Within ωB97M-V/SMD//B3LYP-D4, the transition state in the aqueous oxidation of the Si-Si bond of SiH(OH)2-SiH3 (a cluster model of silicon) by H2SO5 (3 further explicit waters, etchant at 1 mol/L, its parts already together, one-step oxidation; at this point: 2 Si-O bonds form, Si-Si breaks, O-O breaks and 3 H transfers) is found to have a Wiberg bond index of the Si–Si bond to the leaving group of 0.90, a q_IAO(central Si) of 1.22 e, a partial charge on the leaving silicon from intrinsic atomic orbital analysis of 0.31 e and a WBI of the forming Si–O bond of 0.28.
Within ωB97M-V/SMD//B3LYP-D4, the first intermediate in the aqueous cleavage of the Si-Si bond of SiF-Si at a corner of a ten-atom cage cut from silicon and capped with H, as on a (111) face (a cluster model of silicon) by acid hydrolysis with H3O⁺ (3 further explicit waters, etchant at 1 mol/L, associative path; at this point: adduct) is found to have a Wiberg bond index of the Si–Si bond to the leaving group of 0.83, a q_IAO(central Si) of 0.69 e, a partial charge on the leaving silicon from intrinsic atomic orbital analysis of 0.08 e and a Wiberg bond order (WBO) of the new silicon–oxygen bond of 0.47.
the first intermediate of Si-Si bond rupture in the silicon model cluster Si(SiH3)(OH)2-SiH3 by HF2⁻ in water (2 further explicit waters, etchant at 1 mol/L, associative path; at this point: adduct) was studied in ωB97M-V/SMD//B3LYP-D4, where its Wiberg bond index of the Si–Si bond to the leaving group equals 0.91, its q_IAO(central Si) equals 1.14 e, its partial charge on the leaving silicon from intrinsic atomic orbital analysis equals 0.30 e and its Wiberg bond order (WBO) of the new silicon–fluorine bond equals 0.40.
the first intermediate in the aqueous cleavage of the Si-Si bond of Si(OH)2-Si on an edge of a ten-atom cage cut from silicon and capped with H, as on a (100) face (a cluster model of silicon) by F⁻ with NH4⁺ (3 further explicit waters, etchant at 1 mol/L, its parts already together, associative path; at this point: adduct) was studied in ωB97M-V/SMD//B3LYP-D4, where its Wiberg bond index of the Si–Si bond to the leaving group equals 0.76, its q_IAO(central Si) equals 1.26 e, its partial charge on the leaving silicon from intrinsic atomic orbital analysis equals -0.12 e and its Wiberg bond order (WBO) of the new silicon–fluorine bond equals 0.40.
the intermediate in the aqueous oxidation of the Si-Si bond of SiF-Si at a corner of a ten-atom cage cut from silicon and capped with H, as on a (111) face (a cluster model of silicon) by peracetic acid with HF (3 further explicit waters, etchant at 1 mol/L, its parts already together, multistep oxidation; at this point: adduct) was studied in ωB97M-V/SMD//B3LYP-D4, where its Wiberg bond index of the Si–Si bond to the leaving group equals 0.94, its q_IAO(central Si) equals 0.71 e, its partial charge on the leaving silicon from intrinsic atomic orbital analysis equals 0.19 e and its Wiberg bond order (WBO) of the new silicon–oxygen bond equals 0.33.
Within ωB97M-V/SMD//B3LYP-D4, the second transition state in the aqueous cleavage of the Si-Si bond of Si(OH)2-Si on an edge of a ten-atom cage cut from silicon and capped with H, as on a (100) face (a cluster model of silicon) by OH⁻ with N(CH3)4⁺ (3 further explicit waters, etchant at 1 mol/L, its parts already together, associative path; at this point: Si-Si breaks) is found to have a Wiberg bond index of the Si–Si bond to the leaving group of 0.54, a q_IAO(central Si) of 1.34 e and a partial charge on the leaving silicon from intrinsic atomic orbital analysis of -0.24 e.
Within ωB97M-V/SMD//B3LYP-D4, the second transition state in the aqueous cleavage of the Si-Si bond of Si(SiH3)(OH)2-SiH3 (a cluster model of silicon) by F⁻ (1 further explicit water, etchant at 1 mol/L, associative path; at this point: Si-Si breaks) is found to have a Wiberg bond index of the Si–Si bond to the leaving group of 0.06, a q_IAO(central Si) of 1.59 e and a partial charge on the leaving silicon from intrinsic atomic orbital analysis of -0.30 e.
Within ωB97M-V/SMD//B3LYP-D4, first TS, Si-Si cleavage of Si(OH)3-SiF3 (Si cluster) by OH⁻, aq. (3 further explicit waters, etchant at 1 mol/L, associative path; at this point: Si-O forms and 2 H transfers) is found to have a Wiberg bond index of the Si–Si bond to the leaving group of 0.78, a q_IAO(central Si) of 1.50 e, a partial charge on the leaving silicon from intrinsic atomic orbital analysis of 1.54 e and a WBI of the forming Si–O bond of 0.24.